Cd2Zn3Se5 (space group I-4m2), +1.2% biaxial strain in the (001) plane / hybrid DFT (HSE06) / strain perpendicular to the (001) plane -1.484 %
gold copper sulfide (AuCu<sub>2</sub>S<sub>2</sub>) (space group I4/mmm) / rev-vdW-DF2 / volume per atom 17.1 Å³/atom
TiCoBi intermetallic (space group F-43m) / GW (G0W0 from PBE) / theoretical energy gap 1.27 eV
YScZr6Cu4 (space group Amm2) / MACE-MPA-0 (machine-learned potential) / volume per atom 20.2 Å³/atom
ZrBi<sub>3</sub>CuNa<sub>2</sub>S<sub>8</sub> (space group C2/m) / PET-OMat-S (machine-learned potential) / polycrystalline shear modulus in the Voigt-Reuss-Hill approximation 20.39 GPa / E<sub>Hill</sub> 51.40 GPa / ν<sub>H</sub> 0.261 / longitudinal sound speed in the polycrystalline material 3.554 km/s / polycrystalline shear wave velocity 2.022 km/s / Debye temperature Θ<sub>D</sub> from the average sound velocity 231.8 K
GaIn<sub>2</sub>SbAs<sub>4</sub> (space group I-42m), cell parameters taken from In<sub>2</sub>GaAlAs<sub>4</sub> / DFT (r2SCAN) / average nearest-neighbor distance 2.461 Å / average nearest-neighbor distance at the 4-coordinate Sb site 2.714 Å
HfAg<sub>2</sub>SO<sub>6</sub> (space group R3) / hybrid DFT (HSE06) / E<sub>onset</sub> (α = 10 μm⁻¹) 4.713 eV / reflectivity R(λ = 589 nm) 10.27 % / optical constant n at 589 nm 1.944 / k (589 nm) 0.000 / optical constant n at 193 nm 2.174 / k (193 nm) 0.412
molybdenum copper oxide (MoCuO<sub>4</sub>) (space group Cmmm) / DFT (PBEsol) (remark: doubtful; without LO-TO splitting) / top zone-centre optical mode 731 cm⁻¹
SrPtPb (space group P213), +3% biaxial strain in the (001) plane / DFT-LDA / electronic DOS in a window of about ±0.4 eV centered on the Fermi energy 0.514 states/eV per atom
Cs2PdO2 (space group Immm) / DD-r²SCANH / theoretical energy gap 2.71 eV
Nb4Au (space group Fmmm), +1.2% uniaxial strain along [001] / DFT (PBEsol) / volume per atom 17.3 Å³/atom
radium nickel chloride (RaNiCl<sub>6</sub>) (space group R-3m) / PET-MAD-S 1.6 (machine-learned potential) / polycrystalline shear modulus in the Voigt-Reuss-Hill approximation 12.67 GPa / E<sub>Hill</sub> 32.60 GPa / single-crystal elastic constant C11 32.32 GPa / single-crystal elastic constant C12 13.98 GPa / single-crystal elastic constant C13 19.66 GPa / single-crystal elastic constant C33 80.25 GPa
chromium tantalum niobium carbide (Cr<sub>2</sub>TaNbC<sub>4</sub>) (space group Imma), Imma site ordering, fraction of unlike pairs = 62% / optPBE-vdW (remark: not the ground state) / electronic DOS in a window of about ±0.4 eV centered on the Fermi energy 0.571 states/eV per atom / near-E<sub>F</sub> spin polarization 39.80 % / maximum local spin moment 2.104 Bohr magnetons
potassium aluminum selenide (KAlSe<sub>2</sub>) (space group I4/mcm), (001) in-plane biaxial strain of +1.2% / B3LYP / E<sub>onset</sub> (α = 10 μm⁻¹) 5.091 eV / reflectivity R(λ = 589 nm) 13.53 % / optical constant n at 589 nm 2.163 / k (589 nm) 0.000 / optical constant n at 193 nm 3.157 / k (193 nm) 1.637
Mg<sub>3</sub>Ni<sub>2</sub>In<sub>2</sub> intermetallic (space group R-3m) / r²SCAN+rVV10 / electronic DOS in a window of about ±0.2 eV centered on the Fermi energy 0.314 states/eV per atom
ScGe2BiTe5 (space group P3m1), -1% biaxial strain in the (0001) plane / evGW0@r²SCAN / theoretical direct gap E<sub>g</sub>,dir 0.948 eV
rock-salt NbC (space group Fm-3m), +3.38% shear strain between [110] and [001] / DFT (PBEsol) (remark: doubtful: the differences between the cells may be largely numerical noise or rounding) / electronic DOS in a window of about ±0.2 eV centered on the Fermi energy 0.360 states/eV per atom / ⟨v<sub>F</sub>⟩ 8.081 10⁵ m/s
rubidium rhodium oxide (Rb<sub>3</sub>RhO<sub>4</sub>) (space group I4/mmm), -3% strain applied along the [100] axis / DFT (PBEsol) / electronic DOS in a window of about ±0.2 eV centered on the Fermi energy 0.538 states/eV per atom / near-E<sub>F</sub> spin polarization 98.89 % / maximum local spin moment 0.902 Bohr magnetons / strain energy E<sub>s</sub> 3.868 meV per atom / uniaxial stress (+ tensile, − compressive) -2.075 GPa
Al<sub>2</sub>GaInP<sub>2</sub>SbAs (space group Cm), -3% biaxial strain in (010), no Poisson relaxation / PBE0 / theoretical direct gap E<sub>g</sub>,dir 1.476 eV
Ca<sub>2</sub>ReRh<sub>3</sub> intermetallic (space group R-3m) / AM05 / theoretical energy gap 0.00 eV
Li<sub>2</sub>SiSO<sub>6</sub> (space group R3) / DFT (PBEsol) / harmonic mean of the directional hole effective masses 3.333 m₀ / polycrystalline shear modulus in the Voigt-Reuss-Hill approximation 67.59 GPa / E<sub>Hill</sub> 169.6 GPa / single-crystal elastic constant C11 393.1 GPa / single-crystal elastic constant C12 119.4 GPa
iron aluminum germanide (Fe<sub>4</sub>Al<sub>3</sub>Ge) (space group P4/mmm) / PET-OMat-S (machine-learned potential) / polycrystalline shear modulus in the Voigt-Reuss-Hill approximation 86.24 GPa / E<sub>Hill</sub> 220.6 GPa / single-crystal elastic constant C11 240.8 GPa / single-crystal elastic constant C12 128.9 GPa / single-crystal elastic constant C13 128.4 GPa / single-crystal elastic constant C33 244.1 GPa
hafnium titanium oxide (HfTiO<sub>4</sub>) (space group P-42<sub>1</sub>m), (001) in-plane biaxial strain of +0.5% / DFT-LDA (remark: doubtful) / CBM effective mass 3.29 m₀
cadmium hafnium nitride (CdHfN<sub>2</sub>) (space group I4<sub>1</sub>/amd) / GLLB-SC / CBM effective mass 0.22 m₀